tetragonal Ta5W2 in I4/mmm by PET-OMat-S (machine-learned potential) => lowest zone-center optical phonon frequency (negative if imaginary) 54.54 cm^-1
rhombohedral Ni3N2 in R-3c by HSE06 (remark: doubtful: it relaxed to a cell whose proportions differ from the given one's by over 8%) => lowest zone-center optical phonon frequency (negative if imaginary) -246.5 cm^-1
orthorhombic CaGdIrPt in Amm2 by MACE-MPA-0 (machine-learned potential) => lowest zone-center optical phonon frequency (negative if imaginary) 69.33 cm^-1
rhombohedral CdHg3ZnTe5 in R3m by MACE-MPA-0+D3(BJ) (machine-learned potential) => lowest zone-center optical phonon frequency (negative if imaginary) 17.09 cm^-1
orthorhombic V5AuC2 in Immm by PBEsol => lowest zone-center optical phonon frequency (negative if imaginary) 122.1 cm^-1
orthorhombic Pb2GeZnTe4 in Cmmm by PET-OMat-S (machine-learned potential) => lowest zone-center optical phonon frequency (negative if imaginary) -98.97 cm^-1
hexagonal Sc4AuHgC2 in P-6m2 by PET-OMAD-S (machine-learned potential) => lowest zone-center optical phonon frequency (negative if imaginary) 48.12 cm^-1
monoclinic Ag2SnSbTe4 in P2/m by PET-OMat-S (machine-learned potential) => lowest zone-center optical phonon frequency (negative if imaginary) 20.61 cm^-1
tetragonal PbGa2 in I4/mmm by HSE06 => lowest zone-center optical phonon frequency (negative if imaginary) 46.40 cm^-1
ZrTiPt10P2 in I4/mmm by PET-MAD-S 1.6 (machine-learned potential) => lowest zone-center optical phonon frequency (negative if imaginary) 66.32 cm^-1
CO2-III in Cmce, +2.25% biaxial strain in the (010) plane, other dimensions held by r²SCAN+D3(BJ) => lowest zone-center optical phonon frequency (negative if imaginary) 51.64 cm^-1
monoclinic FeCo6Ga3 in P2_1/m by MACE-MPA-0 (machine-learned potential) => lowest zone-center optical phonon frequency (negative if imaginary) 93.51 cm^-1
monoclinic CrPdAu6 in C2/m by SevenNet-l3i5 (machine-learned potential) => lowest zone-center optical phonon frequency (negative if imaginary) 40.73 cm^-1
orthorhombic TaCuTe5 in Cmcm by rVV10 => lowest zone-center optical phonon frequency (negative if imaginary) 24.82 cm^-1
Cd2SnGeP2Sb2 in C2 by PET-OMat-S (machine-learned potential) => lowest zone-center optical phonon frequency (negative if imaginary) 40.73 cm^-1
tetragonal Sr6SiGeO2 in P4/mmm by SevenNet-l3i5 (machine-learned potential) => lowest zone-center optical phonon frequency (negative if imaginary) 41.44 cm^-1